Compound  Case  Method  Result
layered hexagonal (held flat) Al0.67Sc0.33N with Si on 8.33% of the cation sites and C on 8.33% of the anion sites  stress-free, one quasi-random Al28Sc16Si4C4N44 cell  r2SCAN+rVV10  effective coordination number of N 4.3; average bond length of N 1.998 angstrom; effective coordination number of C 4.4; average bond length of C 1.999 angstrom
sphalerite-structure AlN:(Be,Si) with 16.7 at.% Be and 16.7 at.% Si relative to all cations  relaxed lattice parameters and positions (zero stress), one Al32Be8Si8N48 SQS, no configurational averaging  r2SCAN+rVV10  effective coordination number of N 3.9; average bond length of N 1.840 angstrom
GaN with dual cation substitution by Mg (6.25%) and W (2.08%) in the layered-hexagonal (h-BN-type) phase, layers held planar  relaxed lattice parameters and positions (zero stress), one Ga44Mg3WN48 SQS, no configurational averaging  r2SCAN+rVV10  effective coordination number of N 3.6; average bond length of N 1.950 angstrom
layered hexagonal (held flat) AlN with Zn on 8.33% of the cation sites and Ti on 8.33% of the cation sites  clamped to the wurtzite phase's (0001) plane at -3% biaxial strain, one quasi-random Al40Zn4Ti4N48 cell  r2SCAN+rVV10  effective coordination number of N 3.2; average bond length of N 1.776 angstrom
AlN with dual cation substitution by Be (8.33%) and Zr (8.33%) in the layered-hexagonal (h-BN-type) phase, layers held planar  relaxed lattice parameters and positions (zero stress), one Al40Be4Zr4N48 SQS, no configurational averaging  r2SCAN+rVV10  effective coordination number of N 4.4; average bond length of N 1.944 angstrom
AlN with dual cation substitution by Zn (12.5%) and W (4.17%) in the layered-hexagonal (h-BN-type) phase, layers held planar  relaxed lattice parameters and positions (zero stress), one Al40Zn6W2N48 SQS, no configurational averaging  r2SCAN+rVV10  effective coordination number of N 4.4; average bond length of N 1.951 angstrom
sphalerite-structure AlN:(Sr,Ge) with 16.7 at.% Sr and 16.7 at.% Ge relative to all cations  relaxed lattice parameters and positions (zero stress), one Al32Sr8Ge8N48 SQS, no configurational averaging  r2SCAN+rVV10  effective coordination number of N 3.4; average bond length of N 1.908 angstrom
zinc blende GaN with Ca on 12.5% of the cation sites and Ge on 12.5% of the cation sites  stress-free, one quasi-random Ga36Ca6Ge6N48 cell  r2SCAN+rVV10  effective coordination number of N 3.7; average bond length of N 1.950 angstrom
layered hexagonal (held flat) AlN with Ca on 8.33% of the cation sites and Hf on 8.33% of the cation sites  clamped to the wurtzite phase's (0001) plane at +3% biaxial strain, one quasi-random Al40Ca4Hf4N48 cell  r2SCAN+rVV10  effective coordination number of N 3.9; average bond length of N 1.932 angstrom